Calculated properties

1. dissociation of adsorbed Al(CH$_3$CH(CH$_2$)CH$_3$)(Cp) into adsorbed Al(CH$_3$CH(CH$_2$)CH$_3$) and adsorbed Cp on the Al/Sc-terminated Al$_3$Sc(111) surface: rev-vdW-DF2 d$_{TS}$(Al-C), breaking bond 2.35 angstrom, imaginary frequency of the transition state (magnitude, rigid slab) 23 1/cm, ZPE correction to the forward barrier 0.00 eV